Computed values

When RbTl3Ga4Se4Te4 (space group C222) is calculated with DFT-LDA (remark: doubtful: it includes the strain energy of another functional's geometry), the ΔE_mix vs. Fmmm TlGaSeTe and Fmmm RbGaSeTe is 0.672 meV atom⁻¹.